DFT results

(101)-oriented Y5Ru4Ga surface (space group P4/mmm, tetragonal), 13.3 Å thick layer by WC → work function Φ 3.13 eV
(11-20)-oriented VMoN2 surface (space group P-6m2, hexagonal), 4.2 Å thick layer by PBEsol → work function Φ 4.05 eV
In3Se4, 2D sheet by HSE06 → work function Φ 5.04 eV
(110)-oriented half-Heusler TiNiSb surface, 8.3 Å thick layer by vdW-DF-C09 → work function Φ 4.15 eV
(001)-oriented Ni4CuSe8 surface (space group F-43m, cubic), 9.9 Å thick layer by PBEsol → work function Φ 5.23 eV
Ta3WMo2, film with its surfaces parallel to the (100) planes, ca. 9 Å thick, in the ordered crystal's own setting by r2SCAN → work function Φ 4.78 eV
(100)-oriented SrLa4Pt4 surface (space group I4/m, tetragonal), 4.8 Å thick layer by PBEsol → work function Φ 3.07 eV
(110)-oriented CoPt4Ni surface (space group P4/mmm, tetragonal), 7.7 Å thick layer by r2SCAN → work function Φ 5.25 eV
(110)-oriented V5Se4 surface (space group I4/m, tetragonal), 19.5 Å thick layer by r2SCAN → work function Φ 3.88 eV
(100)-oriented perovskite NaOsO3 surface, 5.4 Å thick layer by r2SCAN → work function Φ 4.77 eV
(111)-oriented Ag3ZnIn8 surface (space group Pm-3m, cubic), 11.3 Å thick layer by r2SCAN+D4 → work function Φ 4.09 eV
(010)-oriented Ca2RhGeSn surface (space group C2/m, monoclinic), 4.4 Å thick layer by r2SCAN → work function Φ 3.28 eV
W2RuNi (space group I4/mmm), (100) surface, 7.6 Å film by PBEsol → work function Φ 4.68 eV
(110)-oriented Sr2MgAu surface (space group P4/mmm, tetragonal), 16.1 Å thick layer by HSE06 → work function Φ 2.58 eV
CaAu2Si2 (space group I4/mmm), (100) surface, 10.8 Å film by r2SCAN → work function Φ 4.30 eV
(110)-oriented U2PtC2 surface (space group I4/mmm, tetragonal), 4.9 Å thick layer by r2SCAN+SOC → work function Φ 2.65 eV
(010)-oriented GeSiC surface (space group Cm, monoclinic), 9.9 Å thick layer by r2SCAN (remark: doubtful: the cells may differ in a second way, such as a distortion that only some of them made, so their differences needn't come from the stated change) → work function Φ 4.81 eV
HfVS2Se2, Vac_Hf× in a sheet, 36 atoms per supercell by LDA (remark: doubtful) → work function Φ 5.83 eV
Fe6AlSi5 (space group Immm), (001) surface, 5.8 Å film by LDA → work function Φ 5.06 eV
ScCoTiSi2 (space group C2/m), (010) surface, 3.9 Å film by r2SCAN → work function Φ 4.12 eV
(110)-oriented SnTe3 surface (space group P4/mmm, tetragonal), 9.4 Å thick layer by MS-PBEl → work function Φ 4.25 eV
TiNbVIr, film with its surfaces parallel to the (110) planes, approximately 13 Å thick, with Pt on the outermost Ir sites by optB88-vdW → work function Φ 4.68 eV
(0001)-oriented Fe4CoGa2 surface (space group R-3m, rhombohedral), 17.4 Å thick layer by HSE06 (remark: doubtful) → work function Φ 3.93 eV
Ag4Cu, film with its surfaces parallel to the (0001) planes, approximately 11 Å thick, {111} in cubic notation by HISS → work function Φ 4.48 eV
IrCo2Pt (space group P4/nmm), (100) surface, 5.6 Å film by r2SCAN → work function Φ 5.08 eV
(110)-oriented TiMo2Al surface (space group F-43m, cubic), 8.8 Å thick layer by HSE06 → work function Φ 4.52 eV
(100)-oriented LuCo2Ge2 surface (space group I4/mmm, tetragonal), 3.9 Å thick layer by r2SCAN → work function Φ 4.48 eV
La3Ir3Ga2 (space group Cmcm), (110) surface, 7.8 Å film by r2SCAN → work function Φ 2.65 eV
Mg2YAg, film with its surfaces parallel to the (110) planes, approximately 7 Å thick, with In on the outermost Mg sites by PBEsol → work function Φ 3.83 eV
(010)-oriented TiBi2 surface (space group Fddd, orthorhombic), 10.1 Å thick layer by r2SCAN → work function Φ 4.20 eV
NiAu5, (100) film, about 13 Å thick ({100} on the underlying tetragonal axes), with Ag for the outermost Au by rev-vdW-DF2 → work function Φ 4.67 eV
(0001)-oriented Mg2PtSn surface (space group P6_3/mmc, hexagonal), 4.2 Å thick layer by mTASK (remark: doubtful) → work function Φ 1.84 eV